According to DFT-r2SCAN, orthorhombic Na2ZrGeS5 (Cmc21) has a mean Bader charge (Na) of 0.88 e, a mean Bader charge (Zr) of 2.14 e, a mean Bader charge (Ge) of 1.39 e and a mean Bader charge (S) of -1.06 e. According to DFT-r2SCAN, Ni5Pt6In (P2/m) has a volume of 13.9 Å³/atom. At the r²SCAN+rVV10 level, triclinic C18H26N4O12Zn (P-1) shows a distance to the next valence band of 0.32 eV. At the DFT-r2SCAN level, Lu5Sn3O (I4/mcm) (remark: metallic, and in good metals electrons carry most of the heat) shows a bulk over shear modulus of 1.49, a longitudinal sound speed of 3.84 km/s, a transverse sound speed of 2.29 km/s, a mean sound speed of 2.53 km/s, a Debye temperature of 262 K and a minimum lattice thermal conductivity of 0.57 W/(m K). According to DFT-r2SCAN, tetragonal Sc2FePdC (P4/mmm) has an absorption of a small sphere in water (400 to 700 nm) of 19 μm²/μm³ and an absorption of a small sphere in water (700 to 1350 nm) of 7.8 μm²/μm³. At the r²SCAN+U level, monoclinic La2CuMnO6 (C2/m) shows a distance to the next valence band of its spin of 0.22 eV. At the r²SCAN+rVV10 level, monoclinic InSbSe (Cm) shows an elastic constant (C46) of 8.5 GPa. According to r²SCAN+rVV10 shifted to the HSE06 gap, C9H12N2O5 (P21) has a refractive index at 589 nm (at 9° from c) of 1.74, a refractive index at 589 nm (along b) of 1.80 and a refractive index at 589 nm (nearly perpendicular to the bc plane) of 1.83. At the DFT-r2SCAN level, tetragonal Y2RuPd (P4/mmm) shows a resistivity times mean free path along worst axis of 14.6 ×10⁻¹⁶ Ω m². At the DFT-HSE06 level, orthorhombic CaCuAsO4 (Imma) shows a theoretical band gap of 2.99 eV. According to DFT-r2SCAN, BaCoSn3 (I4mm) has an elastic constant (C11) of 95.8 GPa, an elastic constant (C12) of 28.4 GPa, an elastic constant (C13) of 36.4 GPa, an elastic constant (C33) of 107 GPa, an elastic constant (C44) of 31.7 GPa and an elastic constant (C66) of 41.8 GPa. At the DFT-r2SCAN level, rhombohedral Pt6Zn8Al (R-3) shows a resistivity times mean free path along worst axis of 12.3 ×10⁻¹⁶ Ω m².